DFT results

Within r2SCAN, the (100) surface of DyNi2Sb2 (P4/nmm) is found to have a molecular CH4 adsorption energy (DFT, r2SCAN) of -0.29 eV.
The (001) surface of PaPt3Ge (P4mm) was studied in r2SCAN, where its molecular CH4 adsorption energy (DFT, r2SCAN) equals -0.25 eV and its adsorption energy ΔE_ads of CH4 dissociated into neighboring fragments, calculated with r2SCAN equals 0.16 eV.
The (111) surface plane of HfPd2Pt (P4/mmm) was studied in r2SCAN, where its molecular CH4 adsorption energy (DFT, r2SCAN) equals -0.10 eV and its adsorption energy ΔE_ads of CH4 dissociated into neighboring fragments, calculated with r2SCAN equals 0.09 eV.
The (112) surface of ThNi2B2C (I4/mmm) was studied in r2SCAN, where its molecular CH4 adsorption energy (DFT, r2SCAN) equals -0.25 eV and its adsorption energy ΔE_ads of CH4 dissociated into neighboring fragments, calculated with r2SCAN equals 0.14 eV.
Within r2SCAN, the (3-1-21) surface plane of Ni3RhGa3Ge (R3) is found to have a molecular CH4 adsorption energy (DFT, r2SCAN) of -0.14 eV.
The (100) surface plane of NdNi2Sb2 (P4/nmm) was studied in r2SCAN, where its molecular CH4 adsorption energy (DFT, r2SCAN) equals -0.24 eV.
Within r2SCAN, the (112) surface plane of LaNi2Sn2 (P4/nmm) is found to have a molecular CH4 adsorption energy (DFT, r2SCAN) of -0.25 eV.
The (011) surface plane of Th3Pd4Cu4 (Immm) was studied in r2SCAN, where its molecular CH4 adsorption energy (DFT, r2SCAN) equals -0.21 eV.